Boltzmann equation in r2SCAN+U, with Sr's mass set to 300 run on V4SrO9 (P4/n), temperature: 600, mass of: Sr, mass: 300.0 (remark: without scattering by spins) finished: b-axis κL at 600 K (r2SCAN+U, phonon BTE, one element's mass altered) = 3.34 W/mK, κph ∥ c (600 K, phonon BTE, r2SCAN+U, mass of one atomic species changed) = 1.47 W/mK
Boltzmann equation in r2SCAN+U, with Mg's mass set to 87.6 run on Ni4MgO8 (R-3m), temperature: 600, mass of: Mg, mass: 87.6 (remark: without scattering by spins) finished: b-axis κL at 600 K (r2SCAN+U, phonon BTE, one element's mass altered) = 12.99 W/mK, κph ∥ c (600 K, phonon BTE, r2SCAN+U, mass of one atomic species changed) = 3.83 W/mK